Calculated properties

Within HSE06 hybrid DFT, an In-for-Cd substitution in Cd(CH4N2S)2(SCN)2·2H2O (No. 2) is found to have a (0/+) CTL above the VBM of 2.88 eV, a (0/+) CTL below the CBM of 1.85 eV, a (-/0) CTL above the VBM of 2.90 eV and a (-/0) CTL below the CBM of 1.84 eV.
A vacancy on the O sublattice in Sn3O4 (tritin tetroxide) (No. 135) (Wyckoff position 8g (0.33, 0.83, 0.25)) was studied in r2SCAN with HSE06 band edges, where its (+/2+) CTL above the VBM equals 0.53 eV, its (+/2+) CTL below the CBM equals 1.82 eV, its (0/+) CTL above the VBM equals 0.67 eV, its (0/+) CTL below the CBM equals 1.68 eV, its (-/0) CTL above the VBM equals 1.99 eV and its (-/0) CTL below the CBM equals 0.37 eV.
tetragonal Heusler Rh2MnSb(101) surface (outermost layer Rh, subsurface Sb and, on the other side, outermost layer Mn, subsurface Rh) was studied in r2SCAN meta-GGA, where its average surface formation energy equals 1.55 J m-2 and its average tensile surface stress (τ_11 + τ_22)/2 equals 1.6 N/m.
Within HSE06 hybrid DFT, Y2NiAlO6(001) surface (No. 14) (outermost layer half a layer of O, subsurface Y2O2, from the bulk band edges) is found to have an E_vac − E_CBM of 4.63 eV.
Within r2SCAN with HSE06 band edges, a C-for-O substitution in beta-diantimony tetroxide (No. 15) (8f lattice site located at 0.19, 0.45, 0.68) is found to have a luminescence band width at 300 K for capture of an electron by the defect with charge 0 of 0.55 eV.
Within r2SCAN+rVV10, CdIn4P4S(11-20) surface (No. 160) (outermost layer CdIn4P4S, subsurface CdIn4P4S) is found to have an E_surf of 0.80 J m-2.
Nb5Sb4(310) surface (No. 87) (outermost layer Sb (out of NbSb), subsurface Nb, Sb, Nb (out of NbSb) and Nb) was studied in r2SCAN meta-GGA, where its isotropic part of the surface stress tensor (positive for tension) equals 0.3 N/m.
Cl on S's site next to a vacancy of W in 2H-WS2 (P63/mmc) was studied in r2SCAN meta-GGA, where its (-/0) CTL above the VBM equals 0.14 eV and its (2-/-) CTL above the VBM equals 0.69 eV.
Within r2SCAN+rVV10 with HSE06 band edges, an As interstitial in ordered In0.5Al0.5As (No. 160) (in the growth regime where the defect forms most readily) is found to have a defect formation energy at mid-gap of 2.74 eV.
tetragonal platinum monoxide(100) surface (outermost layer half a layer of PtO2, subsurface Pt) was studied in r2SCAN meta-GGA, where its isotropic part of the surface stress tensor (positive for tension) equals 2.2 N/m.
A vacancy on the As sublattice in As2SeS2 (No. 14) (atomic position 4e: 0.29, 0.67, 0.98) was studied in r2SCAN+rVV10 with HSE06 band edges, where its (-/+) CTL above the VBM equals 0.91 eV, its (-/+) CTL below the CBM equals 0.88 eV, its (3-/-) CTL above the VBM equals 1.54 eV and its (3-/-) CTL below the CBM equals 0.25 eV.
Within r2SCAN meta-GGA, Ca3Cu2O4Cl2(001) surface (No. 139) (outermost layer Cl, subsurface Ca, from the bulk band edges) is found to have a valence band maximum below the vacuum level of 5.74 eV.
A pair made of a Ta-for-Hf substitution and the N interstitial in monoclinic hafnia was studied in r2SCAN meta-GGA (remark: Ta_Hf–N_i can rearrange into a lower defect), where its metastable (+/2+) CTL above the VBM equals 1.43 eV, its metastable (0/+) CTL above the VBM equals 1.39 eV and its metastable (-/0) CTL above the VBM equals 3.19 eV.
Within DD-RSH-CAM, a Sm-for-Ag substitution in AgCu2TaSe4 (No. 111) (remark: 4f levels left out) is found to have a (+/2+) CTL above the VBM of 1.03 eV, a (+/2+) CTL below the CBM of 1.78 eV, a (0/+) CTL above the VBM of 1.91 eV, a (0/+) CTL below the CBM of 0.91 eV, a (-/0) CTL above the VBM of 2.46 eV and a (-/0) CTL below the CBM of 0.35 eV.
Within r2SCAN with HSE06 band edges, Ge on P's site in CdP4 (P21/c) (site 4e at 0.4 0.6 0.1, in the growth that favours it most) is found to have a defect formation energy at mid-gap of 0.15 eV.
Within HSE06 hybrid DFT, a Cl-for-O substitution in BiScO3 (bismuth scandate) (No. 161) is found to have a (-/+) CTL above the VBM of 3.54 eV and a (-/+) CTL below the CBM of 0.75 eV.